Hf₂H₄SeS₃ [Cm]
functional: HSE06+D3(BJ)
remark: doubtful
effective mass of electrons: 0.56 m_e

ZnLaPO [R-3m], [11-20] axis strained by -4.5%, remaining dimensions unchanged
functional: HSE06
lowest zone-center optical phonon frequency (negative if imaginary): 78.32 cm⁻¹

GeSiC [P3m1], at 1.5 gigapascals
functional: r²SCAN-L
calculated bandgap energy: 0.00 eV

K2MoOF5 [I4mm]
functional: r2SCAN
lowest zone-center optical phonon frequency (negative if imaginary): -50.50 cm⁻¹